First-principles data

r²SCAN run on Si(100)-(2×1), with one OH and one H on each dimer, and every OH on the same side of the row, then modified (OH replaced by Cl: 3.4 per nm²), recoil ejection of SiCl from the surface, kick along the outward normal to the group SiCl as a whole, which has 3 Si-Si bonds to the surface and whose Si lies 1.95 Å below the highest atom, 1.18 nm² cell at 0 K finished: mean length of its Si-Si bonds to the surface (before the kick) = 2.37 Å, Si-Cl bond length within the group (before the kick) = 2.07 Å, net Bader charge on the group before the kick = -0.12 e